BiAuTe in C2/c | DFT-HSE06 | min. Au–1NN distance 2.736 Å | maximum distance from Au to its first-shell neighbors 3.360 Å
octahydridosilsesquioxane (Si$_2$O$_3$H$_2$) | r2SCAN+D3(BJ) | computed direct band gap 7.010 eV
SnCdAg$_2$STe$_3$ in Cc | DFT-HSE06 | average volume per atom 31.6 Å3/atom
PdCo$_3$Fe in P-1, P-1 ordering, 62% unlike pairs | EAM (force field) | bulk modulus 166 GPa
C6H4ClNO in P21, +1% biaxial strain in the (100) plane | rev-vdW-DF2 (remark: doubtful) | m$_e$* 3.92 m₀
Pd8SbP2 in C2/m, -1.5% biaxial strain in the (100) plane | PET-MAD-S 1.6 (machine-learned potential) | average volume per atom 15.2 Å3/atom
CdTlZr$_4$C$_2$ in P-6m2 | DFT (LDA) | density of states within about 0.2 eV of the Fermi energy 0.594 states/eV per atom
Mo2W2S7Te in P3m1, -0.8% uniaxial strain along [11-20] | HSE06+D3 | computed direct band gap 1.643 eV | harmonic mean of the directional hole effective masses 1.315 m₀ | E$_{strained}$ − E$_{unstrained}$ 0.507 meV atom⁻¹ | uniaxial tensile stress (negative in compression) -1.885 GPa
Pt$_3$V in P6$_3$/mmc | DFT-PBEsol | density of states within about 0.2 eV of the Fermi energy 1.140 states/eV per atom | spin polarisation in the vicinity of the Fermi level 7.94 % | Voigt–Reuss–Hill shear modulus 88.70 GPa | E$_{VRH}$ 240.4 GPa | max. atomic spin moment m$_s$ 0.484 Bohr magnetons | relative energy E$_{rel}$ (reference: Pm-3m structure) -6.98 meV atom⁻¹ [experiment: Pt3V (phase not stated): ordered moment = 1 μB (for V, 1.7 K, atomically ordered)]
RhYP in I4$_1$md | DFT (LDA) | density of states within about 0.2 eV of the Fermi energy 0.492 states/eV per atom
C$_5$H$_4$N$_2$O$_3$Se$_2$ in P-1, in the C$_5$H$_4$N$_2$O$_3$S$_2$ lattice | HSE06+D3 (remark: doubtful) | harmonic mean of the directional hole effective masses 2.621 m₀
CrCs$_2$ClBr$_5$ in I4mm, +2.4% (001) biaxial strain, out-of-plane dimension fixed | PET-OMat-S (machine-learned potential) | E$_{strained}$ − E$_{unstrained}$ 1.982 meV atom⁻¹ | mean in-plane normal stress in the tension-positive convention 0.344 GPa
Cu2ZnSnS4 in Pmn21 | BLYP | m$_e$* 0.10 m₀
Al$_4$GaRhSc in P4/mmm | MS0 | density of states within about 0.2 eV of the Fermi energy 0.273 states/eV per atom
NiMnCu$_4$Ge$_2$S$_8$ in Amm2 | DFT-HSE06 | max. atomic spin moment m$_s$ 4.364 Bohr magnetons
Ge2H4O2SSe in Pc, at 4 GPa | GAM | m$_e$* 0.66 m₀